Calculated properties

We ran r²SCAN+rVV10//rev-vdW-DF2 on the reaction Cu(iPr-amd)* + H* → Cu* + HiPr-amd* on Al/Cu-terminated θ-CuAl2(101) (HiPr-amd: N,N'-diisopropylacetamidine, iPr-amd: N,N'-diisopropylacetamidinate) (remark: this method puts whole depositions too far uphill) and found that its energy change of the surface reaction, each species adsorbed on its own is 0.53 eV.
We ran RPBE//rev-vdW-DF2 on the reaction CoCl2* + Si* → CoCl* + SiCl* on Co/Si-terminated CoSi2(110) (remark: this method puts whole depositions too far uphill) and found that its energy change of the surface reaction, each species adsorbed on its own is -1.36 eV.
When AlCl2* + CuI* → AlCl2I* + Cu* over Al/Cu-terminated η2-CuAl(001), axes labelled so that b < c < a is calculated with r²SCAN+rVV10//rev-vdW-DF2 (remark: this method puts whole depositions too far uphill), the energy change of the surface reaction, each species adsorbed on its own is 0.44 eV.
When the CH2C(O)CCHC + O → CHC(O)CCHC + OH reaction with all species adsorbed on Ir(100) is calculated with r²SCAN+rVV10//rev-vdW-DF2 (remark: not checked against measurements), the energy change of the surface reaction, each species adsorbed on its own is -0.45 eV.
When the reaction O2* → 2 O* on Rh(111) precovered with 1.9 (MeCp) per nm² (1.57 nm² cell) is calculated with r²SCAN+rVV10//rev-vdW-DF2 (remark: not checked against measurements; the slab's lower magnetic state isn't used), the energy change of the surface reaction, each species adsorbed on its own is -2.64 eV.
We ran r²SCAN+rVV10//rev-vdW-DF2 on the reaction Al(N(CH3)2)2(CH3O)* → Al(N(CH3)2)(CH3O)* + N(CH3)2* on Al-terminated D023-ZrAl3(110) (remark: this method puts whole depositions too far uphill) and found that its energy change of the surface reaction, each species adsorbed on its own is 0.06 eV.
When the reaction O-H* + O-SiH2Me* → (O)2SiHMe* + H2 (later ligand exchange; following O-H* + SiH3Me → O-SiH2Me* + H2; the grafted Si is bonded to one O of the surface) on amorphous SiO2 with 4.1 OH per nm² (1.45 nm² cell) is calculated with ωB97M-V//r²SCAN+rVV10 with a CCSD(T) cluster correction (remark: not checked against measurements; one patch of a glass that a learned potential made), the net reaction energy to the desorbed, separated products is -0.74 eV, the reaction energy to the adsorbed products, before desorption is -0.80 eV and the energy of desorption of the gaseous product is 0.06 eV.
We ran rev-vdW-DF2 on the surface reaction N2H4* → NH2NH* + H* over Ru(0001) at a chd coverage of 1.3 per nm² (1.59 nm² cell, chd: 1,3-cyclohexadiene) (remark: not checked against measurements; the search may have missed a lower arrangement of the layer) and found that its energy change of the surface reaction, each species adsorbed on its own is -0.84 eV.